Calculated properties

one added water molecule (whole or as two hydroxyls) in amorphous In-Ga-Zn oxide (In:Ga:Zn = 1:2:1), at a site beside a void where it rests at charge 0 as two hydroxyls, with O bonded to Ga at 1.94 Å, Zn at 2.23 Å, In at 2.29 Å, and O bonded to Ga at 2.10 Å, Ga at 2.13 Å, Zn at 2.44 Å, Fermi level at the conduction band minimum, against water vapour
functional: HSE06 (relaxed in HSE06)
remark: a learned potential made the glass; not checked against measurements, and a related check on crystals missed; without dispersion; one site in one model
formation energy in charge state 0: -0.31 eV

otherwise clean Si(001)-2×1, strained by +1.5% in its plane, reaction SiH2* → SiH* + H* (decomposition of an adsorbed fragment; the group's H moves to a surface Si atom that is bonded to its site) bridging neighbouring atoms of two dimers in one row (Si and Si), 2.44 nm² cell
functional: r2SCAN+rVV10
remark: a bare dimer is flat rather than buckled in some state; a state with two lone dangling bonds may have a lower, spin-polarized form; on this stretched face a flat dimer may be lower
ΔZPE of reaction: -0.02 eV

gas-phase reaction Rh(EtCp)(cod) → Rh(CH3)(cod) + cyclo[C(CH2)CHCHCHCH], cod: 1,5-cyclooctadiene
functional: PBE0-D3(BJ)
remark: the same calculation in ωB97M-V missed its lab check on main-group barriers; the saddle lies below the separated products; a bond opens before this saddle, over an unknown barrier
ΔH‡ at 298 K for one step: 276.0 kJ mol⁻¹
entropy of activation at 298 K and 1 bar for a single step: 5 J/(mol K)

elementary step CH$_{3}$C(CH$_{2}$)O* + * → CH$_{3}$CO* + CH$_{2}$* on Mo(110)
functional: harmonic transition-state theory on RPBE//rev-vdW-DF2
log10 of the forward rate constant in s⁻¹ at 200 °C: 7.1
log10 of the forward rate constant in s⁻¹ at 300 °C: 8.2
log10 of the forward rate constant in s⁻¹ at 400 °C: 8.9
log₁₀(k_−1/s⁻¹), reverse step, per site with θ = 1 for each reacting adsorbate, T = 300 °C: 4.4

gaseous IF2⁺, singlet, cation of: iodine difluoride
functional: ωB97X-D3(BJ)
I–F interatomic distance (central atom to ligand): 1.824 Å
angle subtended at I by two F atoms: 96 °

cubic SrTiO3 [Pm-3m], interstitial Mg, with the pure elements as reservoirs
functional: HSE06
remark: a lower state may be missing; not checked against measurements
midgap formation energy: -0.21 eV
thermodynamically stable charge state at E$_{F}$ = E$_{VBM}$ + E$_{g}$/2: 2 e
ΔE$_{f}$(q = +2) with the Fermi energy at the VBM: -3.54 eV

rutile TiO2 [P42/mnm], Ag on Ti's site
functional: HSE06
photoluminescence linewidth at 300 K for recombination of a valence-band hole with the defect in charge state -3: 0.60 eV

SiCl$_{3}$N(C(CH$_{3}$)(NCH$_{3}$))(CH$_{3}$)* → Me-amd* + SiCl$_{3}$* on the Ni/Si-terminated NiSi(111) surface, Me-amd: N,N'-dimethylacetamidinate
functional: r2SCAN+rVV10//rev-vdW-DF2
remark: not checked against measurements; a lower, chelated state may have been missed
ΔE of reaction with adsorbates at infinite separation: -1.47 eV

amorphous SiO$_{2}$ surface bearing 4.1 OH per square nanometre, etch step (*O)3Si(OH) + HF(g) → (*O)3SiF + H2O(g) (HF replacing OH), starting geometry around one Si atom: Si-O bonds of 1.60, 1.63, 1.64 and 1.64 Å, in a cell of 1.45 nm²
functional: HSE06-D3(BJ)//r2SCAN+rVV10
remark: not checked against measurements; one patch of a glass that a learned potential made; one site of one small amorphous model; the surface is metastable, as it has a lower form
E$_{ads}$ of the reactant prior to reaction (more negative = stronger binding): -0.53 eV
reaction energy from the separated reactants to the separated products: -0.24 eV
lowest reaction energy found among the sites, separated reactants to separated products: -0.27 eV
reaction energy to the adsorbed products, referenced to the separated reactants, excluding desorption: -0.42 eV
product desorption energy: 0.19 eV

gas-phase oxidative addition Ir(C2H4)(acac) + H2 → IrH2(C2H4)(acac), acac: acetylacetonate
functional: PW6B95-D3(BJ)//ωB97X-D3(BJ)
remark: the same calculation in ωB97M-V missed its lab check on transition metals' reaction enthalpies
ΔH$_{rxn}$ at 298 K: -164.3 kJ mol⁻¹

bare Ru(0001) slab, reaction Ru(cymene)(chd) → C16H21Ru* + H* (by C-H scission; Ru(cymene)(chd) = (1,3-cyclohexadiene)(p-cymene)ruthenium) at a full inhibitor layer of acetylacetone (enol) (bound by Hacac → C5H7O2* + ½ H2; 2.5 per nm²), surface cell area 1.57 nm²
functional: rev-vdW-DF2//r2SCAN+rVV10
remark: not checked against measurements; a spectator ligand has slipped on or left its metal; other bonds change too; the inhibitors move aside, over an unknown barrier
ΔE, separated reactants → adsorbed products: -0.13 eV

tetragonal ScCu$_{2}$ [I4/mmm], r²SCAN geometry
functional: GGA-PBEsol
(ρ₀λ)_a, constant mean free path: 12.7 ×10⁻¹⁶ Ω m²
ρ₀λ product along c (constant mean free path approximation): 15.5 ×10⁻¹⁶ Ω m²
resistivity-mean free path product ρλ in the constant-λ approximation (from the orientationally averaged conductivity): 13.5 ×10⁻¹⁶ Ω m²

gaseous Mn(acac)2, acac: acetylacetonato
functional: ωB97M-V//PBE0-D3(BJ)
multiplicity (2S + 1) of the ground state: 6

gas-phase dissociative ionization e⁻ + Hf(MeCp)Me → Hf(MeCp)⁺ + CH3 + 2 e⁻
functional: B2GP-PLYP-D3(BJ)//ωB97X-D3(BJ)
remark: not checked against measurements; a ground state's spin is unsure
0 K thermochemical threshold energy: 8.91 eV

F-terminated bixbyite In$_{2}$O$_{3}$(111) (3.4 F nm⁻²), ligand transfer F* + AlCl(CH3)2 → CH3* + AlFCl(CH3), which hands CH3 to a top In atom (originally bonded to 3 O and 3 F), 1.78 nm² supercell
functional: transition-state theory on r2SCAN+rVV10
remark: this method missed its lab check on barriers; a higher saddle may lie on the way; the barrier may be largely the molecule's release from another site; the products lie above the transition state
base-10 logarithm of the forward rate constant in s⁻¹ at 150 °C, with the adsorbed state as the initial state: -8.5
base-10 logarithm of the forward rate constant in s⁻¹ at 250 °C, with the adsorbed state as the initial state: -4.6
base-10 logarithm of the forward rate constant in s⁻¹ at 350 °C, with the adsorbed state as the initial state: -1.8

electron-induced dipolar dissociation of gaseous POF$_{3}$ into F⁻ and POF$_{2}$⁺
functional: ωB97M-V//ωB97X-D3(BJ)
remark: not checked against measurements
0 K thermochemical threshold energy: 12.71 eV

tetragonal HfCo$_{2}$Si$_{2}$ [I4/mmm]
functional: GGA-PBEsol
remark: not checked against measurements
(ρ₀λ)_a, constant mean free path: 16.2 ×10⁻¹⁶ Ω m²
ρ₀λ product along c (constant mean free path approximation): 8.13 ×10⁻¹⁶ Ω m²
product of bulk resistivity and electron mean free path, averaged over current directions, with constant mean free path: 12.2 ×10⁻¹⁶ Ω m²

amorphous InGaZnO_x (In/Ga/Zn molar ratio 4/1/1), O atom (neighbours Zn at 1.91 Å (which has 4 O), In at 2.17 Å (6 O), In at 2.21 Å (6 O), In at 2.23 Å (6 O); 2.35 Å from the defect) at interstitial H (charge 0; as H on metal; nearest metals Zn at 2.0 Å, In at 2.2 Å, Zn at 2.6 Å, In at 2.8 Å and In at 3.1 Å)
functional: r²SCAN
remark: a learned potential made the glass; the structure isn't a minimum in HSE06; this form is never the stable one in HSE06
contact hyperfine parameter for O-17: -27.6 MHz
principal value of A(¹⁷O) with the smallest magnitude: -14.7 MHz
principal value of A(¹⁷O) with the second-largest magnitude: -14.9 MHz
largest-magnitude ¹⁷O A-tensor principal component: -53.1 MHz

monoclinic Y$_{5}$Ru$_{2}$ [C2/c], r2SCAN-optimized geometry with lattice parameters b < c < a
functional: r2SCAN + SOC + Boltzmann transport with a constant mean free path
remark: the same calculation in r2SCAN missed its lab check
1/(e·abs(mean R$_{H}$)) at 295 K: 0.870 ×10²² cm⁻³
Hall mobility per nm of mean free path at 295 K: 2.13 cm² V⁻¹ s⁻¹

cubic platinum dialuminide (PtAl$_{2}$) [Fm$\bar{3}$m], one H atom captured by the Pt monovacancy, H coordinated by 2 Al, vacancy formation energy included, H referenced to H$_{2}$ gas and removed Pt to elemental Pt
functional: PBEsol on rescaled r2SCAN geometries
remark: not checked against measurements
energy of solution ΔE$_{sol}$ (ZPE not included): 3.55 eV
solution energy including r2SCAN zero-point energy: 3.58 eV

ligand redistribution ReCl$_{5}$(g) + Si$_{2}$H$_{6}$(g) → ReHCl$_{4}$(g) + SiH$_{3}$SiH$_{2}$Cl(g)
functional: transition-state theory with Eckart tunneling on ωB97M-V//ωB97X-D3(BJ)
remark: not checked against measurements; strong spin-orbit coupling is left out
log10(k$_{∞}$/cm³ molecule⁻¹ s⁻¹) at 100 °C: -20.1
log10(k$_{∞}$/cm³ molecule⁻¹ s⁻¹) at 200 °C: -18.9
log10(k$_{∞}$/cm³ molecule⁻¹ s⁻¹) at 300 °C: -18.1
log10(k$_{∞}$/cm³ molecule⁻¹ s⁻¹) at 400 °C: -17.5

amorphous In-Zn mixed oxide with a molar In-to-Zn ratio of 1:3, Zn atom (neighbours O at 1.93, 1.93, 1.99 and 2.04 Å; nearest metal Zn at 2.69 Å; 2.54 Å from the defect) at interstitial H (charge 0; as H on metal; nearest metals Zn at 1.7 Å, Zn at 2.1 Å, Zn at 2.5 Å, Zn at 2.8 Å and Zn at 3.1 Å)
functional: r²SCAN
remark: a learned potential made the glass; the structure isn't a minimum in HSE06; this form is never the stable one in HSE06
s-like net spin within the atom's PAW radius: -0.002 electrons
p-electron spin moment of the atom within its PAW sphere: -0.002 electrons
local d spin magnetization in the PAW sphere: 0.005 electrons

β-Si$_{3}$N$_{4}$(0001) surface with OH and NH densities of 6.0 and 6.0 nm⁻², respectively, reaction O-H* + Ru(EtCp)2 → O-Ru(EtCp)* + EtCpH (Ru(EtCp)2 = bis(ethylcyclopentadienyl)ruthenium) at a full inhibitor layer of (dimethylamino)trimethylsilane (bound by SiMe3(NMe2) + H* → SiC3H9* + C2H7N; 2.0 per nm²), less one molecule per cell,, surface cell area 1.50 nm²
functional: rev-vdW-DF2//r2SCAN+rVV10
remark: not checked against measurements; from a constrained structure, not a true saddle; the slab has a lower form
E$_{TS}$ relative to the separated reactants: 0.20 eV
activation energy from the adsorbed state: 1.19 eV
inhibitor-induced shift in transition-state energy (inhibited minus uninhibited surface, each at its best site): -0.65 eV

amorphous InGaZnO_x (In/Ga/Zn molar ratio 5/1/3), In atom (bonded to 6 O; 3.17 Å from the defect) at an O vacancy holding two H (charge +2; as one H on metal and a hydroxyl; the missing O was bonded to 2 In and 1 Zn; nearest metals In at 2.0 Å, In at 2.1 Å, Zn at 2.3 Å, In at 3.2 Å and Zn at 3.3 Å)
functional: HSE06 on r2SCAN geometries
remark: such values missed their lab check, which had only other elements; a learned potential made the glass
quadrupole coupling constant C_Q of ¹¹⁵In: 106 MHz

gaseous SnHBr, name: bromohydridotin
functional: PBE0-D3(BJ)//ωB97X-D3(BJ)
remark: not checked against measurements
VIE: 9.01 eV
adiabatic ionization potential: 8.84 eV
EA_v: 1.36 eV
adiabatic electron affinity EA_ad: 1.52 eV
vertical detachment energy of the anion: 1.58 eV

dissociation of gaseous BS into B and S atoms
functional: ωB97M-V//ωB97X-D3(BJ)
remark: not checked against measurements
bond dissociation energy at 0 K: 5.73 eV

CH$_{3}$CHNCH$_{3}$(a) → CH$_{3}$CNCH$_{3}$(a) + H(a) on RhAl(110)-Al/Rh
functional: rev-vdW-DF2
remark: not checked against measurements
ΔE of reaction with adsorbates at infinite separation: -0.47 eV

YF$_{3}$ (010), reaction Y* + 3 F* + TMEDA(g) → Y vacancy + YF3(TMEDA)(g) (TMEDA = tetramethylethylenediamine) at a top Y atom (originally bonded to 8 F), 1.66 nm² supercell
functional: HSE06-D3(BJ)//r2SCAN+rVV10
remark: not checked against measurements
overall ΔE per removed atom: 3.76 eV

β-MoSi2 [P6222], interstitial O
functional: r2SCAN with HSE06 band edges
remark: an unsure finite-size correction; a lower state may be missing; a charge may not be stable; this method missed its lab check
(-2/0) CTL above the VBM: 0.46 eV
(-2/0) CTL below the CBM: 0.08 eV

reaction ZrCl$_{2}$Br$_{2}$(g) + e⁻ → ZrCl$_{2}$Br⁺(g) + Br(g) + 2e⁻
functional: CCSD(T)//ωB97X-D3(BJ)
remark: not checked against measurements
0 K thermochemical threshold energy: 12.01 eV

polar orthorhombic (Pca21) Hf0.5Zr0.5O2 with Y on 6.25% of the cation sites and compensating vacancies on 1.56% of the O sites, (001) film at -3% biaxial strain, one quasi-random Hf15Zr15Y2O63 cell, uniform polarization reversal through the tetragonal structure
functional: HSE06 on r2SCAN+rVV10 geometries
calculated band gap E$_{g}$ (at the transition state): 5.19 eV

Cr + La system (two neutral atoms in free space), classical trajectories on the repulsive branch of the lowest potential curve found, at the stated c.m. energy
functional: scalar-relativistic r2SCAN
remark: not checked against measurements
momentum-transfer cross section at 100 eV: 4.17 Å²
momentum-transfer cross section at 300 eV: 2.69 Å²
momentum-transfer cross section at 1000 eV: 1.48 Å²
momentum-transfer cross section at 3000 eV: 0.782 Å²